DFT results

Compound, Space group, Case, experimental value, Method, Remark, Harmonic mean of the directional hole effective masses [m0]
AlGa2InO6, R3, -3% biaxial strain in the (0001) plane, -, DFT (PBEsol), doubtful, 2.574
LiAgTe, Pnma, -, -, DFT (LDA), doubtful, 0.367
WMgSr2O6, I4/m, +0.5% uniaxial strain along [001], -, DFT (LDA), doubtful, 1.951
Zr2SrBaO6, I-42m, -, -, DFT (r2SCAN), doubtful, 2.514
PtK2C2, P-3m1, "+2% biaxial strain in the (0001) plane, other dimensions held", -, DFT (PBEsol), doubtful: the differences between the cells may be largely numerical noise or rounding, 0.451
ZrSn2SiO6, Amm2, -, -, r2SCAN+rVV10, -, 0.471
SiC, P3m1, -, "SiC (α, P63mc): hole mass = 1 m_e (weighted average)", DFT (PBE), -, 0.578
Li2GeTeO6, R3, on the lattice of Li2ZrTeO6, -, revTPSS, -, 2.740